Computed values

Cd6Se5Te in #6, substitutional Ga impurity at the Cd site (GaCd) (site 5 of 6), 1-in-12 replacement / GGA-PBEsol / substitutional energy: 0.70 eV
MgIrRhAl in #216 / HSE (remark: doubtful) / D(E) averaged from about 0.4 eV below to about 0.4 eV above EF: 0.195 states/eV per atom
BaSrRhO3 in C2/m, (100) surface, 6.5 Å film / GGA-PBEsol / calculated bandgap: 0.00 eV
Sr3MoO6 in #148 / RS-DDH / calculated maximum bandgap in the neighbourhood of the Fermi energy: 4.862 eV / calculated energy gap between occupied and unoccupied states: 4.862 eV
(100) Fe2Pt3 surface in #43, d_slab = 9.2 Å / DFT-LDA / magnetization M: 1.44 μB per atom
Sr2IrCoSi2 in #115, neutral Ar interstitial (Ar_i), pure-element reservoirs, 24-atom supercell / GGA-PBEsol / formation energy: 2.01 eV
Ti3CuAl2 in #10 / HSE / D(E) averaged from about 0.4 eV below to about 0.4 eV above EF: 0.623 states/eV per atom
Ti6NiAs2, slab model of the (10-10) surface, approximately 12 Å thick, indexed in the ordered unit cell, with Zr on the outermost Ti sites / r²SCAN / magnetization M: 0.19 μB per atom
(10-11) AlB2-type TiB2 surface, d_slab = 6.1 Å / HSE / work function: 4.48 eV; vs expt.: TiB2 (P6/mmm): work function 3.95 eV (Richardson constant 35 A/cm2/K2, thermionic emission)
Tl2VCl5F in #107 / r²SCAN (remark: doubtful: the cell and its end members may not have kept one structure) / mixing enthalpy with respect to Fm-3m Tl2VF6 and Fm-3m Tl2VCl6: -29.33 meV/atom
Sr2CdAs2 in Cmc21, neutral Sr vacancy (5-fold site), 30-atom cell / r²SCAN / calculated maximum bandgap in the neighbourhood of the Fermi energy: 1.067 eV / calculated energy gap between occupied and unoccupied states: 0.000 eV
Li2AgAsSe3S in #8 / PET-MAD-S 1.6 (machine-learned potential) / shear modulus (VRH average): 12.42 GPa / Hill-averaged Young's modulus: 33.29 GPa / frequency of the highest optical mode at Γ in the computed cell: 406.2 1/cm / mixing enthalpy with respect to I-42m Li2AgAsS4 and I-42m Li2AgAsSe4: 1.181 meV/atom / Hill-averaged Poisson ratio: 0.340 / vL (polycrystal): 3.511 km s⁻¹